Calculated properties

At the r2SCAN+U level, Mg2Co3O8 (P63mc) (at 600 K) shows a v_median of heat carriers along the axis of smallest κ of 2.7 km/s and a κ-weighted median phonon lifetime for transport along the least conductive direction of 8.1 ps.

According to r2SCAN+rVV10, MnRuSe2 (P-4m2) (at 300 K) has a v_median of heat carriers along the axis of smallest κ of 1.1 km/s and a κ-weighted median phonon lifetime for transport along the least conductive direction of 68 ps.